First-principles data

MACE-MPA-0 (machine-learned potential) gives TaCr3Si4 (No. 146) a formation enthalpy of -0.29 eV atom⁻¹.

PBE predicts that LiInS2 (No. 160) has an average electron effective mass of 0.19 m0.